Simulation summary

trigonal PdF3 in P321, #150, (10-10) slab, 10.9 Å thick layer by HSE06 hybrid DFT -> work function 8.75 eV
monoclinic HfZrV2S8 in C2/m, #12, two-dimensional crystal, 2-layer-thick film by DFT-LDA -> work function 6.08 eV
tetragonal LaRuGe3 in I4mm, #107, (100) slab, 6.6 Å thick layer by r2SCAN+SOC -> work function 4.01 eV
Sr2Pd2Bi3, (100)-oriented slab, slab thickness of about 11 Å, surface indexed in the ordered cell by HSE06 hybrid DFT (remark: doubtful) -> work function 3.06 eV
orthorhombic LaRu2GeN in Cmcm, #63, (100) slab, 5.9 Å thick layer by EV93 -> work function 3.36 eV
rhombohedral SrCa2Mg2Ga2 in R-3m, #166, (11-20) slab, 4.8 Å thick layer by BEEF-vdW -> work function 3.11 eV
Hf2ZnN, (11-20)-oriented slab, roughly 10 angstroms thick, using the ordered phase's crystallographic axes, outermost zinc atoms replaced by manganese by r2SCAN meta-GGA (remark: doubtful) -> work function 3.30 eV
brucite-type H2CoO2, two-dimensional crystal, 1-layer-thick film by r2SCAN+rVV10 -> work function 1.81 eV
monoclinic Sr4Mg3Zn2 in C2/m, #12, (110) slab, 4.3 Å thick layer by DFT (PBEsol) -> work function 2.59 eV
InAuZrTe3, (010)-oriented slab, roughly 8 angstroms thick, using the ordered phase's crystallographic axes, outermost indium atoms replaced by silver by HSE12s (remark: doubtful) -> work function 4.31 eV
monoclinic HfTi4MoN6 in C2/m, #12, (100) slab, 13.6 Å thick layer by r2SCAN+D3(BJ)-ATM -> work function 3.41 eV
TaW2Mo, (010)-oriented slab, slab thickness of about 11 Å, surface indexed in the ordered cell by DFT-LDA -> work function 4.96 eV
orthorhombic Nb2WMo3 in Cmmm, #65, (010) slab, 13.5 Å thick layer by DFT (PBEsol) -> work function 4.57 eV
YPd2Ga in Pnma, (100) surface, 10.9 Å film by WC -> work function 4.39 eV
tetragonal Ta4Nb4Mo in I4/mmm, #139, (100) slab, 9.8 Å thick layer by HSE06 hybrid DFT -> work function 3.60 eV
TiZnBi, (001) film, about 14 Å thick ({001} on the underlying tetragonal axes) by HSE03+SOC -> work function 4.11 eV
tetragonal Mg2Rh3In in P4/mmm, #123, (110) slab, 6.6 Å thick layer by DFT (PBEsol) -> work function 4.43 eV
AuCd-type NbPt, (100) slab, 11.5 Å thick layer by r2SCAN meta-GGA -> work function 4.68 eV
Ba2Zn in I4/mcm, (101) surface, 11.0 Å film by r2SCAN meta-GGA -> work function 2.38 eV
tetragonal MgTiNi in P4/nmm, #129, (100) slab, 7.5 Å thick layer by DFT (PBEsol) -> work function 3.80 eV
Ti3W3Al2 in R32, (10-10) surface, 10.2 Å film by BEEF-vdW -> work function 4.17 eV
Zr4CuC2N in R-3m, (11-20) surface, 8.2 Å film by DFT (PBEsol) -> work function 3.14 eV
ThCr2Si2-type TbFe2Ge2, (100) slab, 4.0 Å thick layer by DFT (PBEsol) -> work function 4.28 eV
HfZrS2Te2, two-dimensional crystal by DFT (PBEsol) -> work function 5.05 eV
hexagonal Ca2Ag in P-62m, #189, (10-10) slab, 14.1 Å thick layer by DFT (PBEsol) -> work function 2.77 eV
NbWSnS6, sheet by DFT-LDA -> work function 6.00 eV
YCuBi2 in P4/nmm, (100) surface, 6.7 Å film by DFT (PBEsol) -> work function 4.05 eV
cubic BaBi3 in Pm-3m, #221, (311) slab, 9.1 Å thick layer by r2SCAN+SOC -> work function 3.09 eV
rhombohedral In2Ga2STe3 in R3m, #160, (11-20) slab, 10.4 Å thick layer by AM05 -> work function 4.30 eV
SrMgZn2Ge2, (11-20) film, about 9 Å thick (on the ordered crystal's own axes) by DFT-LDA -> work function 3.20 eV
orthorhombic Ti3ZnAl in Cmcm, #63, (001) slab, 7.8 Å thick layer by DFT-LDA -> work function 3.91 eV
Pt2Cu, (001)-oriented slab, thickness ~11 Å, Pd replacing the outermost Pt atoms by vdW-DF3-opt1 -> work function 5.42 eV